Calculations on As substituting for Ge at the (111) coherent twin boundary in germanium (Ge) (Fd-3m) (in the q = +1 charge state) with r2SCAN (VASP) yield a Bader charge on As at the site closest to the fault plane of -0.4 e, a distance from As on the site closest to the fault plane to its nearest Ge neighbor of 2.507 Å, an off-site shift Δr(As) at the site closest to the fault of 0.00 Å, a Q_Bader(As), far from the fault of -0.4 e, a minimum As–Ge distance far from the fault plane of 2.506 Å and a distance of the As atom from its ideal site in the bulk-like region far from the fault of 0.00 Å.
With r2SCAN, we obtain for P incorporated on the Ga sublattice in zinc-blende gallium(III) arsenide (in the q = 0 charge state) (remark: metastable, as the same atoms form a lower defect) a mean Bader charge per atom for 3 As atoms lying 2.3 Å from the defect center of -0.41 e, a net Bader charge of one arsenic atom located 2.9 Å from the centre of the defect of -0.60 e, a mean Bader charge per atom for 3 Ga atoms lying 3.6 Å from the defect center of 0.67 e, a mean Bader charge per atom for 3 Ga atoms lying 4.1 Å from the defect center of 0.66 e, a mean Bader charge per atom for 3 As atoms lying 4.2 Å from the defect center of -0.66 e and a mean Bader charge per atom for 3 Ga atoms lying 4.5 Å from the defect center of 0.65 e.